Computed values

With rVV10, we obtain for carbon diselenide in Pbcn (remark: doubtful) a CBM effective mass of 0.97 m_e.
Calculations on Ag2 As1 S3 Se1 Zn1 in Cm (Cm order with 67% unlike pairs) with DFT-PBEsol yield an electronic density of states near the Fermi level (within about 0.4 eV) of 0.313 states/eV per atom and a total energy with respect to the P1-ordered phase of 12.89 meV/atom.